DFT results

Q: What does r2SCAN give for the Co-Pt compound Co4Pt in I4/m, #87?
A: The shear modulus is 84.3 GPa, the Young's modulus (Y) is 223 GPa, the Poisson's ratio is 0.32, the density ρ is 12 g cm⁻³, the modulus of hydrostatic compression is 205 GPa and the A^U is 1.3.

Q: What does r2SCAN give for the Y-Pd-Ga compound Y3Pd2Ga4 in C2/m, #12?
A: The λ_dip (reflectance) is 400 nm and the minimum reflectance of the dip is 41 %.

Q: What does r2SCAN+rVV10 give for C26H22N6 in P-1, #2?
A: The calculated lowest direct bandgap is 2.40 eV.

Q: What does r2SCAN+rVV10 give for Cs3Tl2I2Br5 in I4/mmm, #139?
A: The EFG Vzz (Tl) is -2.26 ×10²¹ V/m², the η of the EFG at Tl is 0.00, the EFG Vzz (I) is 28.4 ×10²¹ V/m², the η of the EFG at I is 0.00, the unsigned quadrupole coupling constant (QCC) of I is 472 MHz and the highest nuclear quadrupole resonance frequency of iodine is 142 MHz.